DFT results

## Si3≡C• dangling bond near the SiO2/4H-SiC polar-face interfaces, model 3, C-face (000-1) 4H-SiC under study at interface 2 with SiO2, defect depth 0.9 Å in the 4H-SiC
TASK results
remark: one site in one model; the same calculation in HSE06 failed its lab check
(0/-1) charge transition level above the VBM of 4H-SiC: 1.38 eV